Crystal, Space group, Functional, Result
Ga3ZnHf4, Pmm2, DFT-r2SCAN, resistivity times mean free path along worst axis 28.3 ×10⁻¹⁶ Ω m²
ZrZn12, I4/mmm, DFT-r2SCAN, resistivity times mean free path along worst axis 18.6 ×10⁻¹⁶ Ω m²
Y4BiAs2Se, P2/m, r²SCAN+rVV10, resistivity times mean free path along worst axis 29.2 ×10⁻¹⁶ Ω m²
Ir5NbMg2B2, P4/mbm, DFT-r2SCAN, resistivity times mean free path along worst axis 35.2 ×10⁻¹⁶ Ω m²
RhZr2Hf, Cmcm, DFT-r2SCAN, resistivity times mean free path along worst axis 16.7 ×10⁻¹⁶ Ω m²
In2Mg3Ba, P6_3/mmc, DFT-r2SCAN, resistivity times mean free path along worst axis 19.8 ×10⁻¹⁶ Ω m²
Zr2CSb, R-3m, DFT-r2SCAN, resistivity times mean free path along worst axis 26.3 ×10⁻¹⁶ Ω m²
Co8Nb3Mg, P3m1, DFT-r2SCAN, resistivity times mean free path along worst axis 17.4 ×10⁻¹⁶ Ω m²; spin polarisation of current 14 %
Y2ScPt2In3, Amm2, DFT-r2SCAN, resistivity times mean free path along worst axis 29.8 ×10⁻¹⁶ Ω m²
Ag3NiTi8, P4/mmm, DFT-r2SCAN, resistivity times mean free path along worst axis 23.5 ×10⁻¹⁶ Ω m²
PtMnGe, P-6m2, DFT-r2SCAN, resistivity times mean free path along worst axis 13.5 ×10⁻¹⁶ Ω m²; spin polarisation of current 26 %
IrNiTa2, I4/mmm, DFT-r2SCAN, resistivity times mean free path along worst axis 8.06 ×10⁻¹⁶ Ω m²